Computed values

V5O6 [P3112, no. 151], element: Li
functional: r2SCAN
largest strain induced by full lithium uptake: 0.80 %
theoretical specific capacity for lithium insertion: 75 mAh/g